crystal; case; theory; remark; potential energy relative to the slab at rest and the projectile at infinity [eV]
dimerized Si0.5Ge0.5(100) (2×1) with one Cl adsorbed on every dimer atom; one impact of a neutral 25 eV Xe atom, 0° incidence (along the normal), aimed 0.1 Å from the top Si atom, passing an Cl 1.9 Å above the top at 0.64 Å and an Si at the top at 0.10 Å, slab temperature 0 K, at the time the force on the projectile peaks; RPBE on r2SCAN geometries; "not checked against measurements; one trajectory, not a mean"; 6.97
surface obtained by adding 13.5 F atoms per nm² to pristine Si(100) with tilted dimers in p(2×2) order; one impact of a neutral 5 eV Cl atom, normal incidence (θ = 0°), target point 0.1 Å from the highest Si atom, passing 1.30 Å from F 0.8 Å above the top and 1.50 Å from F 0.6 Å above the top, slab held at 0 K, at F_max on the projectile; r2SCAN; "not checked against measurements; one trajectory, not a mean"; 1.49